Calculated properties

the first transition state for Si-O bond cleavage by F⁻ in the SiO2 cluster model Si(OSiH3)(OH)2-OSiH3 in water (1 further explicit water, etchant at 1 mol/L, associative path; at this point: Si-F forms) was studied in B3LYP-D4/C-PCM, where its Si-O bond distance (bond to the leaving group) equals 1.648 Å, its magnitude of the imaginary vibrational frequency equals 148 cm-1, its Si···F distance for the bond being formed equals 2.224 Å and its bond angle between the attacking and departing groups equals 81 degrees.